We ran r2SCAN+rVV10 on Ga₂NpF₆ (P-3m1, no. 164) and found that its separation of the two highest valence bands in the VBM spin channel is 0.07 eV.
We ran r2SCAN meta-GGA on NaLi₂USe₄ (I4/mmm, no. 139) and found that its separation of the two highest valence bands in the VBM spin channel is 0.00 eV.
We ran r2SCAN+rVV10 on C32H28Cl2CuN4 (P-1) and found that its separation of the two highest valence bands in the VBM spin channel is 0.19 eV and its E_VBM − E_VBM(opposite spin) is 0.20 eV.